crystal; space group; theory; remark; result
cubic Pb4Al6O12Te; I-43m; rMS-RPBEl; doubtful: it includes the strain energy of another functional's geometry; formation enthalpy -2.2 eV/atom
InAl2As2Sb; Cm; mBEEF; -; average electron effective mass 0.10 m0